At the r²SCAN level, Y2Ni3InGe4 (P-4m2) (remark: doubtful) shows a density of states within about 0.2 eV of the Fermi energy of 0.315 states/eV per atom.
At the AM05 level, Y5PAs4 (Immm) (fixed La5PAs4 cell) shows a density of states within about 0.2 eV of the Fermi energy of 0.090 states/eV per atom.
At the r²SCAN level, Zr4RuSi4 (C2/m) ([010], [001] shear strain component = +1.2%) shows a density of states within about 0.2 eV of the Fermi energy of 0.430 states/eV per atom, a strain energy per atom of 1.145 meV/atom and a shear stress component of 1.788 GPa.
At the optPBE-vdW level, Ni5CuP (P4/mmm) shows a density of states within about 0.2 eV of the Fermi energy of 1.126 states/eV per atom.
According to mBEEF, L21 FeCo2Ga ((001) biaxial strain, ε = +1.6%) has a density of states within about 0.2 eV of the Fermi energy of 0.392 states/eV per atom, a mean carrier speed at the Fermi energy of 4.670 10⁵ m/s, a spin polarisation of the electronic states near the Fermi level of 1.15 %, a largest atomic spin magnetic moment of 2.876 μ_B, a strain energy per atom of 5.476 meV/atom and an avg. in-plane stress (+ = tension) of 4.426 GPa.
At the HSE level, Co2Cu3Pt3 (Pm) shows a density of states within about 0.2 eV of the Fermi energy of 0.317 states/eV per atom, a spin polarisation of the electronic states near the Fermi level of -19.24 % and a largest atomic spin magnetic moment of 2.416 μ_B.
At the HSE06+D3(BJ) level, Zr3Se2 (I4/mmm) (P = 1.5 GPa) shows a density of states within about 0.2 eV of the Fermi energy of 0.292 states/eV per atom.
According to SOGGA, PtAu5 (P-62m) has a density of states within about 0.2 eV of the Fermi energy of 0.344 states/eV per atom.
At the r2SCAN+D3(BJ) level, Ta6AlGaP (P-6) shows a density of states within about 0.2 eV of the Fermi energy of 0.484 states/eV per atom.
At the HSE12s level, gray tin (Sn) ([001], [110] shear strain component = +4.5%) shows a density of states within about 0.2 eV of the Fermi energy of 0.020 states/eV per atom.
At the vdW-DF-cx level, inverse Heusler Mn2CoGe (F-43m) (uniaxially strained by +3.6% along [110]) (remark: doubtful) shows a density of states within about 0.2 eV of the Fermi energy of 0.812 states/eV per atom, a mean carrier speed at the Fermi energy of 1.252 10⁵ m/s, a spin polarisation of the electronic states near the Fermi level of 92.12 % and a largest atomic spin magnetic moment of 2.689 μ_B.
According to mBEEF, Sc2InTe (R3m) has a density of states within about 0.2 eV of the Fermi energy of 0.741 states/eV per atom and a mean carrier speed at the Fermi energy of 2.767 10⁵ m/s.
According to r²SCAN, Pt4Se (P-421c) (remark: doubtful: the average over energy may be far from the value at the Fermi level itself, and can even change the other way) has a density of states within about 0.2 eV of the Fermi energy of 0.502 states/eV per atom.
According to r2SCAN-L, HfNbF6 (Fm-3m) (+1% biaxial strain in the (111) plane) has a density of states within about 0.2 eV of the Fermi energy of 1.381 states/eV per atom.
According to r2SCAN+rVV10, TaZn (P4/nmm) has a density of states within about 0.2 eV of the Fermi energy of 0.784 states/eV per atom and a mean carrier speed at the Fermi energy of 4.491 10⁵ m/s.
According to r²SCAN, In3Al2As5 (C2/m) (fixed In3Al2P5 cell) has a density of states within about 0.2 eV of the Fermi energy of 0.383 states/eV per atom.
At the r²SCAN level, RbHg4Bi3 (P4/mmm) (remark: doubtful) shows a density of states within about 0.2 eV of the Fermi energy of 0.400 states/eV per atom.
According to v2-sregTM, NbRu5Ge4 (P4/mmm) has a density of states within about 0.2 eV of the Fermi energy of 0.426 states/eV per atom.
At the GGA-PBEsol level, trigonal BaSi2 (P-3m1) (+1.5% biaxial strain in the (11-20) plane, other dimensions held) shows a density of states within about 0.2 eV of the Fermi energy of 0.358 states/eV per atom, a mean carrier speed at the Fermi energy of 5.789 10⁵ m/s, a strain energy per atom of 4.284 meV/atom and an avg. in-plane stress (+ = tension) of 1.832 GPa.
According to r²SCAN, TaPtGe (P21/m) has a density of states within about 0.2 eV of the Fermi energy of 0.351 states/eV per atom, a Voigt–Reuss–Hill shear modulus of 75.39 GPa, an aggregate Young's modulus Y (VRH) of 200.3 GPa, a Poisson's ratio (Voigt–Reuss–Hill average) of 0.328, a polycrystalline P-wave velocity of 4.383 km/s and a transverse elastic wave velocity in the polycrystal of 2.217 km/s.
At the PBEsol+SOC level, ReFe2Si (Fm-3m) shows a density of states within about 0.2 eV of the Fermi energy of 0.785 states/eV per atom, a largest atomic spin magnetic moment of 1.180 μ_B and a magnitude of the largest atomic orbital magnetic moment of 0.059 μ_B.
According to TM, Ag3Pd2Sn (C2) (at 5 GPa) has a density of states within about 0.2 eV of the Fermi energy of 0.339 states/eV per atom.
At the DFT-LDA level, Ca2In (Cmcm) (at 3 GPa) shows a density of states within about 0.2 eV of the Fermi energy of 0.761 states/eV per atom.
At the HSE level, Mo2IrAg2Pt3 (Pmm2) shows a density of states within about 0.2 eV of the Fermi energy of 0.684 states/eV per atom.